With rev-vdW-DF2, we obtain for HCO* on Ru(10-15) with C5H5 preadsorbed at 1.8 nm⁻² (1.69 nm² cell) (remark: this method missed its lab check on clean surfaces; the clean surface's cell may differ in width) a weakening of adsorption relative to the clean surface (positive if weaker) of 0.07 eV. Calculations on SiH3SiHSiH3 adsorbed on Ru/Si-terminated CsCl-type RuSi(110) precovered with 12.3 O per nm² (0.97 nm² cell) with rev-vdW-DF2 (remark: this method missed its lab check on clean surfaces; the surface itself rearranges; the layer rearranges into a lower form than its reference; a bond is so stretched that an adsorbate may be little more than its pieces; an adsorbed state may be short-lived; the search may have missed a lower arrangement of the layer; may include a further rebuilding of the surface; the clean surface was searched harder than the layer) yield a weakening of adsorption relative to the clean surface (positive if weaker) of 2.36 eV. Calculations on Ni(dmap) adsorbed on Ni/Si-terminated NiSi(111) precovered with 10.4 O per nm² (1.54 nm² cell, dmap: 1-dimethylamino-2-propoxide) with RPBE//rev-vdW-DF2 (remark: the same calculation in rev-vdW-DF2 missed its lab check on clean surfaces; the surface itself rearranges; the layer rearranges into a lower form than its reference; the layer has a lower arrangement that the search missed; may include a further rebuilding of the surface; the clean surface's cell may differ in width; it binds differently on the clean surface) yield a weakening of adsorption relative to the clean surface (positive if weaker) of 0.40 eV. Calculations on N2H4 on Rh(211) in the presence of preadsorbed acac (1.7 ligands/nm²) (1.78 nm² cell, acac: acetylacetonate) with r²SCAN+rVV10//rev-vdW-DF2 (remark: the same calculation in rev-vdW-DF2 missed its lab check on clean surfaces; the slab's lower magnetic state isn't used; the clean surface's cell may differ in width) yield a weakening of adsorption relative to the clean surface (positive if weaker) of -0.09 eV. Calculations on AlH(CH3)2 adsorbed on the mixed aluminum/rhodium-terminated (110) face of RhAl already covered with 7.9 CH3 species per square nanometer (1.01 nm² cell) with optB88-vdW//rev-vdW-DF2 (remark: the same calculation in rev-vdW-DF2 missed its lab check on clean surfaces; a bond is so stretched that an adsorbate may be little more than its pieces; it binds differently on the clean surface) yield a weakening of adsorption relative to the clean surface (positive if weaker) of 1.76 eV. Calculations on Ru(acac)3 adsorbed on Al-terminated RuAl(100) precovered with 14.9 Al per nm² (1.61 nm² cell, acac: acetylacetonate) with rev-vdW-DF2 (remark: this method missed its lab check on clean surfaces; the layer is metastable; it binds differently on the clean surface) yield a weakening of adsorption relative to the clean surface (positive if weaker) of -0.41 eV. With RPBE//rev-vdW-DF2, we obtain for Ir(C2H4)Cp adsorbed on Ir(211) precovered with 4.4 CO per nm² (1.82 nm² cell) (remark: the same calculation in rev-vdW-DF2 missed its lab check on clean surfaces; the clean surface's cell may differ in width) a weakening of adsorption relative to the clean surface (positive if weaker) of 0.98 eV. Calculations on adsorbed Si3H8 on the Ni-terminated δ-phase Ni2Si(100) slab (lattice parameters b < a < c) with a preadsorbed Cl coverage of 5.7 nm⁻² (1.05 nm² cell) with optB88-vdW//rev-vdW-DF2 (remark: the same calculation in rev-vdW-DF2 missed its lab check on clean surfaces; an adsorbed state may be short-lived; it may split as it lands; an adsorbate has partly split) yield a weakening of adsorption relative to the clean surface (positive if weaker) of 1.74 eV. Calculations on Si2Cl6* on Mo3Si(110) (Si-terminated) with 14.8 O per nm² pre-adsorbed (1.35 nm² cell) with optB88-vdW//rev-vdW-DF2 (remark: the same calculation in rev-vdW-DF2 missed its lab check on clean surfaces; the surface itself rearranges; the layer rearranges into a lower form than its reference; the layer has a lower arrangement that the search missed; it binds differently on the clean surface) yield a weakening of adsorption relative to the clean surface (positive if weaker) of 0.19 eV. With rev-vdW-DF2, we obtain for H2O on Mo(321) in the presence of preadsorbed acac (1.8 ligands/nm²) (1.67 nm² cell, acac: acetylacetonate) (remark: this method missed its lab check on clean surfaces; the layer has a lower arrangement that the search missed; the clean surface's cell may differ in width) a weakening of adsorption relative to the clean surface (positive if weaker) of 0.02 eV. With r²SCAN+rVV10//rev-vdW-DF2, we obtain for Cu(P(CH3)3)(acac) adsorbed on Al-terminated θ-CuAl2(001) precovered with 1.6 acac per nm² (1.83 nm² cell, acac: acetylacetonate) (remark: the same calculation in rev-vdW-DF2 missed its lab check on clean surfaces; the surface itself rearranges; an adsorbed state may be short-lived; it may split as it lands; a bond is so stretched that an adsorbate may be little more than its pieces) a weakening of adsorption relative to the clean surface (positive if weaker) of 0.00 eV. Calculations on Co(EtCp)2 adsorbed on Si-terminated CoSi2(111) precovered with 6.1 Co per nm² (1.49 nm² cell) with RPBE//rev-vdW-DF2 (remark: the same calculation in rev-vdW-DF2 missed its lab check on clean surfaces; includes a transfer of charge that depends on the cell, and is probably overstated; it binds differently on the clean surface) yield a weakening of adsorption relative to the clean surface (positive if weaker) of 0.42 eV. Calculations on SiH3CH3 on Si-terminated C54 TiSi2(111) with preadsorbed C6H6 (1.7 nm⁻²) (1.82 nm² cell) with optB88-vdW//rev-vdW-DF2 (remark: the same calculation in rev-vdW-DF2 missed its lab check on clean surfaces; an adsorbed state may be short-lived; the clean surface's cell may differ in width; it binds differently on the clean surface) yield a weakening of adsorption relative to the clean surface (positive if weaker) of -0.03 eV. With r²SCAN+rVV10//rev-vdW-DF2, we obtain for WBr5 adsorbed on the Br-precovered (5.6 nm⁻²), Si-terminated (112) surface of tetragonal WSi2 (1.24 nm² cell) (remark: the same calculation in rev-vdW-DF2 missed its lab check on clean surfaces; the surface itself rearranges; the layer rearranges into a higher form than its reference, and a lower one may exist; the layer has a lower arrangement that the search missed; it binds differently on the clean surface) a weakening of adsorption relative to the clean surface (positive if weaker) of 3.05 eV. With optB88-vdW//rev-vdW-DF2, we obtain for HBr adsorbed on (111)-oriented, Al/Sc-terminated Al3Sc after prior adsorption of 8.6 Br atoms per nm² (1.16 nm² cell) (remark: the same calculation in rev-vdW-DF2 missed its lab check on clean surfaces; an adsorbed state may be short-lived; it binds differently on the clean surface) a weakening of adsorption relative to the clean surface (positive if weaker) of 0.17 eV. Calculations on Si3H8 adsorbed on Si-terminated IrSi(011) (axes b < a < c) precovered with 4.4 PF3 per nm² (1.57 nm² cell) with RPBE//rev-vdW-DF2 (remark: the same calculation in rev-vdW-DF2 missed its lab check on clean surfaces; an adsorbed state may be short-lived; it may split as it lands; it binds differently on the clean surface) yield a weakening of adsorption relative to the clean surface (positive if weaker) of -0.22 eV. Calculations on SiH3CH3 adsorbed on Si-terminated tetragonal MoSi2(112) precovered with 3.6 (Cp) per nm² (1.65 nm² cell) with rev-vdW-DF2 (remark: this method missed its lab check on clean surfaces; the search may have missed a lower arrangement of the layer; the clean surface's cell may differ in width) yield a weakening of adsorption relative to the clean surface (positive if weaker) of 0.01 eV. Calculations on Co(PF3)4 adsorbed on (100)-oriented, Co/Si-terminated CoSi after prior adsorption of 5.1 P atoms per nm² (1.56 nm² cell) with r²SCAN+rVV10//rev-vdW-DF2 (remark: the same calculation in rev-vdW-DF2 missed its lab check on clean surfaces; the surface itself rearranges; an adsorbed state may be short-lived; the slab's lower magnetic state isn't used; it binds differently on the clean surface) yield a weakening of adsorption relative to the clean surface (positive if weaker) of 0.88 eV. Calculations on SiH3N(CH3)2 adsorbed on the Si-terminated (10-12) face of NbSi2 after preadsorption of 3.9 CH3O species per nm² (1.53 nm² cell) with optB88-vdW//rev-vdW-DF2 (remark: the same calculation in rev-vdW-DF2 missed its lab check on clean surfaces; an adsorbed state may be short-lived; it may split as it lands) yield a weakening of adsorption relative to the clean surface (positive if weaker) of 0.32 eV. With optB88-vdW//rev-vdW-DF2, we obtain for adsorbed AlH3(N(CH3)3) on IrAl(110) with mixed Al/Ir termination and a precoverage of 2.9 CH2CHCH2 per nm² (1.02 nm² cell) (remark: the same calculation in rev-vdW-DF2 missed its lab check on clean surfaces; a bond is so stretched that an adsorbate may be little more than its pieces; it may split as it lands) a weakening of adsorption relative to the clean surface (positive if weaker) of 0.70 eV. With optB88-vdW//rev-vdW-DF2, we obtain for Ni(CH2CHCH2)2 adsorbed on Al/Ni-terminated NiAl(110) precovered with 22.4 Ni per nm² (0.94 nm² cell) (remark: the same calculation in rev-vdW-DF2 missed its lab check on clean surfaces; the surface itself rearranges; the layer rearranges into a higher form than its reference, and a lower one may exist; an adsorbed state may be short-lived; it binds differently on the clean surface) a weakening of adsorption relative to the clean surface (positive if weaker) of -2.48 eV. With RPBE//rev-vdW-DF2, we obtain for Al(CH3)2Cl* on Al3Ti(110) (Al-terminated) with 10.0 Cl per nm² pre-adsorbed (1.4 nm² cell) (remark: the same calculation in rev-vdW-DF2 missed its lab check on clean surfaces; the surface itself rearranges; the layer rearranges into a lower form than its reference; an adsorbed state may be short-lived; an adsorbate has partly split; may include a further rebuilding of the surface) a weakening of adsorption relative to the clean surface (positive if weaker) of 4.84 eV.